Computed values

Task: estimate the rev-vdW-DF2 result for the band of the bend of OH bonded to Mo (mixed with the torsion of OH bonded to Mo; the lower in wavenumber of 2 such; one mode per cell) at the reacting site after the step O-MoCl3(OH)* + H2O → O-MoCl2(OH)2* + HCl (earlier: MoCl5 binds at O-H and loses Cl as HCl, then H2O replaces the grafted group's Cl with OH, releasing HCl) on α-cristobalite SiO2(101) with 4.9 single silanols per nm² (1.6 nm² cell) (remark: such values missed their lab check in r2SCAN+rVV10; the product may have lower forms).
Answer: harmonic wavenumber 724 cm-1